Simulation summary

| Crystal | Case | Theory | Remark | Impurity segregation energy with respect to the substitutional position in bulk Ru (negative = attractive) [eV] |
|---|---|---|---|---|
| Mo at the Σ13 (31-40)[0001] symmetric tilt grain boundary in hcp Ru | substituting for Ru 2.2 Å from the boundary plane, one solute atom per 0.83 nm² | r2SCAN | this method missed its lab check | -0.24 |